Computed values

Al3Sc in Pm-3m / PBEsol on rescaled r2SCAN geometries (remark: not checked against measurements) / bulk ballistic conductance per unit area along [100] at room temperature 0.584 ×10¹⁵ S/m²
amorphous SiO$_{2}$ with 4.1 OH/nm², reaction O-H* + HfCp2Cl2 → O-Hf(C5H5)Cl2* + CpH (HfCp2Cl2 = dichlorobis(cyclopentadienyl)hafnium) at a full inhibitor layer of (dimethylamino)trimethylsilane (bound by SiMe3(NMe2) + H* → SiC3H9* + C2H7N; 2.8 per nm²), 1.45 nm² surface unit cell, gas-phase pressure of 10 Pa / transition-state theory on ωB97M-V//r2SCAN+rVV10 (remark: not checked against measurements; a higher saddle may lie on the way; a spectator ligand has slipped on or left its metal; one patch of a glass that a learned potential made; the slab has a lower form; with estimated vibrations) / log10 of the net turnover frequency in s⁻¹ at 150 °C, neglecting competing reactions -42.9 / log10 of the net turnover frequency in s⁻¹ at 250 °C, neglecting competing reactions -35.3 / log10 of the net turnover frequency in s⁻¹ at 350 °C, neglecting competing reactions -30.2
the gas-phase dissociation InH2(OH2)⁻ (in loosely held pieces) → InH(OH2) + H⁻ / ωB97M-V//ωB97X-D3(BJ) (remark: not checked against measurements) / ΔE of dissociation at 0 K 2.29 eV
amorphous InZnO_x (In/Zn = 5/1), O atom (bonded to 4 In at 2.12 to 2.52 Å), defect-free, melt-quenched sample 1 / LAK on r2SCAN geometries (remark: such values missed their lab check; a learned potential made the glass) / ¹⁷O QCC (C_Q) -1.86 MHz
fluorosilicate glass (SiOF) with 7 atomic percent fluorine (model composition Si$_{36}$F$_{8}$O$_{68}$), reaction Si-O + HCl → Si-Cl + H-O of one molecule with one Si-O bond, for cleavage of one 1.62 Å bond selected for a low transition-state energy, where the attacked Si has 4 O neighbors and the departing O has 2 Si neighbors, with an Si–O–Si angle of 131° / rev-vdW-DF2 on r2SCAN+rVV10 geometries (remark: the same calculation in r2SCAN+rVV10 missed its lab check on reaction energies; the glass is a bond-switching model) / net reaction energy E$_{rxn}$ (reference: molecule in vacuum and empty glass matrix, negative values favorable) 0.74 eV
ordered Hf$_{0.5}$Zr$_{0.5}$O$_{2}$ in Pc, No. 7, N atom occupying an O lattice site (N$_{\mathrm{O}}$), polar orthorhombic phase, Hf and Zr in alternate (001) planes, charge +2, spin 1/2, on the O site with 2 Hf and 1 Zr at a mean 2.11 Å, about C1 symmetry, nucleus: Hf with 7 O at 2.07 to 2.28 Å, 3.1 Å from the atom with the most spin / r2SCAN on HSE06 geometries (remark: the isotropic part lacks core polarization) / ¹⁷⁷Hf Fermi contact hyperfine interaction 22.1 MHz / axial hyperfine constant b of hafnium-177 with A∥ = a + 2b 2.37 MHz
free pair of neutral nickel and gallium atoms, spin-polarized (unrestricted), lowest state found / scalar-relativistic Hartree-Fock (remark: unlike r2SCAN's) / N$_{α}$ − N$_{β}$ at R = 1.6 Å 3 / N$_{α}$ − N$_{β}$ at R = 1.8 Å 3
clean (100) facet of MgO, etch step Br2(g) → Br (on 1 Mg) + Br (on 1 O) (Br2 breaking its Br-Br bond), 1.41 nm² slab model / RPBE//r2SCAN+rVV10 (remark: not checked against measurements) / energy change on adsorption of the intact reactant (negative if bound) -0.40 eV
gas-phase dissociative ionization e⁻ + SiCl3(OiPr) → SiCl3 + OiPr⁺ (rearranged) + 2 e⁻ / B2GP-PLYP-D3(BJ)//ωB97X-D3(BJ) (remark: not checked against measurements) / thermodynamic threshold energy at 0 K 10.73 eV
free-standing HfO$_{2}$ slab (parent phase: monoclinic P21/c, orientation: ($\bar{1}$11), cation layers: 6), clean surfaces, 2 Nd substituting for Hf and 1 O vacancy per 44 Å² cell, dopants in the surface cation layer / LDA on r2SCAN+rVV10 geometries (remark: the same calculation in r2SCAN+rVV10 missed its lab check) / segregation energy from the film's middle (negative if favorable) -1.407 eV per Nd
F at the Σ5 (210)[001] symmetric tilt grain boundary in fcc Cu, one solute atom per 0.86 nm² / r2SCAN (remark: only its sign was checked against measurements) / ΔW$_{sep}$ per solute atom (Rice-Wang), as-cleaved solute site, negative for embrittlement -1.41 eV / ΔW$_{sep}$ (solute at its as-cleaved surface site) -0.26 J/m2
Mo_5/CoSi$_{2}$(111) (bare, Si-Co-Si-terminated), putative global minimum, unreacted with the surface / RPBE (remark: the same calculation in r2SCAN+rVV10 missed its lab check; a larger cell may hold a lower, longer shape; rests on an intact structure that is metastable against reacting with the surface; a cluster reacted with the surface in this method; the flat form isn't level) / cluster binding energy per atom vs. separated adatoms on the surface (positive = bound) -0.71 eV / dissociation energy for loss of one atom as an isolated adatom -1.01 eV / energy per atom relative to the bulk metal 0.87 eV / energy released per atom on forming the adsorbed cluster from free gas-phase atoms (positive if exothermic) 4.78 eV